Task: estimate the DD-RSH-CAM with spin-orbit coupling result for rock salt CaPo.
Answer: computed energy gap 1.62 eV